DFT results

Q: What does AK13 give for NaAsTe2 [R3m]?
A: The conduction-band effective mass is 0.22 mₑ.

Q: What does MS-B86bl give for CsCuC2 [P4_2/mmc] (+0.75% uniaxial deformation along [110])?
A: The mean atomic volume is 30.0 Å³/atom.

Task: estimate the DFT (r2SCAN) result for Y2AgSn [Fm-3m].
Answer: bulk modulus K 72 GPa

Task: estimate the DFT (r2SCAN) result for Sr2CdO3 [Imm2] ((001) in-plane biaxial strain of +1.6%).
Answer: E(ε) − E(0) 4.689 meV/atom and average in-plane normal stress (+ tensile, − compressive) 2.926 GPa